| Formula | System | Method | Remark | Mean energy of the lowest Ta d level in the conduction band (above the valence band edge) [eV] | Bottom of the lowest Ta d level in the conduction band (above the valence band edge) [eV] | Top of the lowest Ta d level in the conduction band (above the valence band edge) [eV] | Filling of the lowest Ta d level in the conduction band [%] | Share on Ta of the lowest Ta d level in the conduction band [%] |
|---|---|---|---|---|---|---|---|---|
| R3m-phase InGaZnO4 doped on the Ga site at Ta/(Ta + Ga) = 11.1 at.% (1.4×10²¹ Ta atoms/cm³) | crystalline, Ga and Zn in distinct layers, ordered neutral dopants, lattice constants fixed at pristine r2SCAN values, SOC neglected | TASK on r²SCAN geometries | not checked against measurements | 4.50 | 4.33 | 4.55 | 1 | 66 |
| SnO2:Ta (P42/mnm, 4.17% of the Sn sublattice, [Ta] = 1.1×10²¹ cm⁻³) | periodic neutral impurities, r2SCAN lattice of the undoped host, spin-orbit coupling neglected | LAK on r²SCAN geometries | not checked against measurements | 3.73 | 3.67 | 3.91 | 0.0 | 59 |